compound  symmetry  case  theory  distance from the Na atom to its nearest neighbour, N (charge 0) [Å]  displacement of the Na atom from the lattice site (charge 0) [Å]
ordered Ga₀.₁₂₅Al₀.₈₇₅N  Cm  Na-for-Al substitution, alloy with ordered site occupancy, 2a crystallographic site with 4 adjacent nitrogen atoms, 1.90 Å away on average  DD-RSH-CAM  2.16  0.06